DFT (r2SCAN) predicts that the (10-10) face of hexagonal AgF (silver fluoride) (space group P6$_3$/mmc) (a half-occupied layer of F termination above Ag) has a surface relaxation Δz of the outer F atoms (relative to the slab center, outward positive) of -0.38 Å. DFT (r2SCAN) gives a neutral Ag vacancy (V$_{\mathrm{Ag}}$) in monoclinic ZnAg$_2$SiO$_4$ (space group Pc) (site 2a at 0.22 0.3 0.74, Ag-rich) an energy of formation of 1.10 eV. DFT (r2SCAN) predicts that interstitial C in diamond cubic Si (space group Fd-3m) has a (+/0) charge transition level above the VBM of 0.13 eV and a (0/-) charge transition level above the VBM of 0.70 eV. Experiment gives Si (Fd-3m) a defect level above the valence band of 0.27 eV (for C, interstitial, donor, (+/0)) and a defect level above the valence band of 1 eV (for C, acceptor (0/-), interstitial). r²SCAN with HSE06 band edges gives antisite As on the Zn sublattice (As$_{\mathrm{Zn}}$) in chalcopyrite ZnGeAs$_2$ (remark: further charges may be stable) a (2+/+) charge transition level above the VBM of 0.14 eV, a (2+/+) charge transition level below the CBM of 0.89 eV, a (+/-) charge transition level above the VBM of 0.93 eV and a (+/-) charge transition level below the CBM of 0.10 eV. r²SCAN+U gives the (10-12) face of hexagonal Ba$_2$CrNbO$_6$ (barium chromium niobium oxide) (space group P6$_3$/mmc) (a half-occupied layer of O termination above Nb, from the bulk band edges) an EA of 3.08 eV. r²SCAN with HSE06 band edges gives a Si vacancy (V$_{\mathrm{Si}}$) in orthorhombic SrCaSi (strontium calcium silicide) (space group Pnma) (in the growth that favours it most) (remark: further charges may be stable) a formation energy in the +4 charge state with the Fermi level at the valence band maximum of 0.41 eV, a formation energy in the +3 charge state with the Fermi level at the valence band maximum of -0.16 eV, a formation energy in the +2 charge state with the Fermi level at the valence band maximum of -0.44 eV and a formation energy in the +1 charge state with the Fermi level at the valence band maximum of 0.24 eV. DFT (r2SCAN) gives the (010) face of orthorhombic CrThS$_3$ (chromium thorium sulfide) (space group Pnma) (a half-occupied layer of Cr termination above S) a mean tensile surface stress (τ$_{11}$ + τ$_{22}$)/2 of -0.7 N/m. DFT (r2SCAN) gives a neutral Ge vacancy (V$_{\mathrm{Ge}}$) in tetragonal ordered Sn$_{0.25}$Ge$_{0.5}$Si$_{0.25}$ (space group I-42d) (Ge-rich) a formation energy before relaxation of 3.51 eV and a ΔM$_{tot}$ of 0.0 μ_B. hybrid DFT (HSE06) gives antisite P on the Zn sublattice (P$_{\mathrm{Zn}}$) in tetragonal NaZnP (sodium zinc phosphide) (space group P4/nmm) (remark: further charges may be stable) a (3+/2+) charge transition level above the VBM of 0.42 eV, a (3+/2+) charge transition level below the CBM of 1.34 eV, a (2+/+) charge transition level above the VBM of 0.45 eV, a (2+/+) charge transition level below the CBM of 1.32 eV, a (+/-) charge transition level above the VBM of 0.58 eV and a (+/-) charge transition level below the CBM of 1.19 eV. r²SCAN+rVV10 gives a zinc-blende InAs(100) slab (space group F-43m) (a half-occupied layer of In termination above As) a surface relaxation Δz of the outer In atoms (relative to the slab center, outward positive) of -1.21 Å. hybrid DFT (HSE06) predicts that the H interstitial (H$_{\mathrm{i}}$) in tetragonal WOF$_4$ (space group I4) (remark: further charges may be stable) has a (+/0) charge transition level above the VBM of 4.83 eV and a (+/0) charge transition level below the CBM of 1.45 eV. r²SCAN with HSE06 band edges predicts that Zr replacing Y (Zr$_{\mathrm{Y}}$) in orthorhombic Y$_3$AlO$_6$ (yttrium aluminum oxide) (space group Cmc2$_1$) (site 4a at 0 0.1 0) (remark: further charges may be stable) has a number of unpaired electrons (q = +1) of 0.00 and a number of unpaired electrons (q = 0) of 1. DFT (r2SCAN) predicts that a neutral O vacancy in BaNb(PO4)2 (space group C2/m) (site 4i at 0.31 0 0.89, O-rich) has a formation energy before relaxation of 4.92 eV and a ΔM$_{tot}$ of 0.0 μ_B. DFT (r2SCAN) predicts that a random solid solution of Sc$_x$Zr$_{1-x}$Ir$_3$B$_4$ (x = 0.5) (space group P6$_3$/m) has a mean atomic volume of 10.9 Å3/atom. DD-RSH-CAM predicts that Cu on Hg's site in CuHg2BS4 (space group I-4) (site 2b at 0 0 0.5) (remark: further charges may be stable) has a (0/-) charge transition level above the VBM of 0.91 eV and a (0/-) charge transition level below the CBM of 0.59 eV. r²SCAN with HSE06 band edges predicts that Cr replacing Si (Cr$_{\mathrm{Si}}$) in monoclinic BaSi$_2$O$_5$ (space group C2/c) (site 8f at 0.07 0.11 0.77) has a luminescence band width at 300 K for capture of a hole by the defect with charge -1 of 0.89 eV. r²SCAN with HSE06 band edges gives F replacing O (F$_{\mathrm{O}}$) in triclinic Cu$_2$WO$_4$ (copper tungsten oxide) (space group P-1) (site 2i at 0.49 0.45 0.66, in the growth that favours it most) a formation energy ΔE$_f$ with the Fermi level at the center of the bandgap of 1.19 eV. r²SCAN with HSE06 band edges gives a Cd vacancy (V$_{\mathrm{Cd}}$) in orthorhombic ordered Cd$_{0.5}$Zn$_{0.5}$S (space group Pmc2$_1$) (remark: further charges may be stable) a photoluminescence linewidth at 300 K for recombination of a conduction-band electron with the defect in charge state -1 of 0.32 eV. r²SCAN with HSE06 band edges gives Ca vacancy in CaF2 (space group Fm-3m) a zero-phonon energy for electron capture at a centre of charge -1 of 7.52 eV, a reorganization energy for electron capture by the q = -1 defect of 2.99 eV, a ⟨ħω⟩ (e⁻ capture, initial q = -1) of 46 meV, a lower bound on the HR factor for electron capture at charge -1 of 64.3, a classical barrier for nonradiative electron capture in the -1 charge state of 1.72 eV and an emission maximum assuming radiative electron capture by a center of charge -1 of 4.53 eV. DFT (r2SCAN) predicts that the (0001) face of boron carbide (B$_{13}$C$_2$) (a half-occupied layer of B termination above 3 B) has a surface relaxation Δz of the outer B atoms (relative to the slab center, outward positive) of -0.42 Å. r²SCAN with HSE06 band edges predicts that a Lu self-interstitial (Lu$_{\mathrm{i}}$) in triclinic Lu$_4$Hf$_3$O$_{12}$ (lutetium hafnium oxide) (space group P-1) (remark: further charges may be stable) has a number of unpaired electrons (q = +3) of 0.00, a number of unpaired electrons (q = +2) of 1 and a number of unpaired electrons (q = +1) of 0.00. DFT (r2SCAN) gives the (20-1) surface of Sr2InGa2 (space group C2/m) (ending in Sr over SrGa) a mean tensile surface stress (τ$_{11}$ + τ$_{22}$)/2 of 0.5 N/m. DFT (r2SCAN) predicts that the (102) face of tetragonal BiCu$_3$Se$_4$ (bismuth copper selenide) (space group I-42m) (Se termination above BiCu$_3$Se$_2$) has a surface relaxation Δz of the outer Se atoms (relative to the slab center, outward positive) of -0.21 Å. r²SCAN with HSE06 band edges predicts that a S self-interstitial (S$_{\mathrm{i}}$) in rock-salt CdS (in the growth that favours it most) (remark: further charges may be stable) has a formation energy ΔE$_f$ with the Fermi level at the center of the bandgap of 1.36 eV. DFT (r2SCAN) predicts that the (010) face of monoclinic Zn$_4$MnS$_5$ (zinc manganese sulfide) (space group Cm) (Zn$_4$MnS$_5$ termination above Zn$_4$MnS$_5$) has a mean tensile surface stress (τ$_{11}$ + τ$_{22}$)/2 of 0.2 N/m. DFT (r2SCAN) gives an orthorhombic KNH$_2$SO$_3$(010) slab (space group Pbcm) (2 O termination above 2 H) an occupied surface-state energy relative to the VBM of 0.24 eV and a mean tensile surface stress (τ$_{11}$ + τ$_{22}$)/2 of 0.1 N/m. DFT (r2SCAN) predicts that a neutral Ge vacancy (V$_{\mathrm{Ge}}$) in tetragonal SnZn$_2$GeAs$_4$ (space group I-4) (Ge-rich) (remark: ends as As on Ge's site beside a vacancy of As) has a ΔM$_{tot}$ of 0.0 μ_B. hybrid DFT (HSE06) gives Te replacing Sb (Te$_{\mathrm{Sb}}$) in orthorhombic Ba$_5$Sb$_4$ (barium antimonide) (space group Cmce) (site 8d at 0.2 0 0) a (+/0) charge transition level above the VBM of 0.43 eV, a (+/0) charge transition level below the CBM of 0.30 eV, a (0/-) charge transition level above the VBM of 0.43 eV and a (0/-) charge transition level below the CBM of 0.30 eV. r²SCAN+rVV10 predicts that monoclinic Sn$_2$Cl$_3$F (space group C2/m) has a computed minimum direct band gap with spin-orbit coupling of 2.80 eV. DFT (r2SCAN) predicts that N migration by the interstitial mechanism in Ga2O3 (space group C2/m) (β-phase, charge +1, unpaired electrons: 2) (remark: If the spin changes on the way, to 0 unpaired electrons, the barrier in r2SCAN could be as low as 1.16 eV, or lower if opposite spins part; If the spin changes on the way, to 0 unpaired electrons, the barrier in HSE06 could be as low as 1.17 eV, or lower if opposite spins part; In r2SCAN, in the smaller cell, this record's own spin lies at only 1.11 eV at the highest saddle of the path with 0 unpaired electrons) has a [0 1 0] migration barrier of 1.80 eV, a two-dimensional migration barrier ΔE$_m$ in the (2 0 -1) plane (upper limit) of 2.76 eV and an E$_m$ (3D, upper bound) of 2.85 eV. DFT (r2SCAN) gives a β-SiB$_3$(110) slab (B termination above 2 B) a specific surface energy of 2.08 J m-2. DFT (r2SCAN) gives a double perovskite IrMgLa$_2$O$_6$(11-3) slab (O termination above 3 O, from the bulk band edges) an EA of 4.17 eV.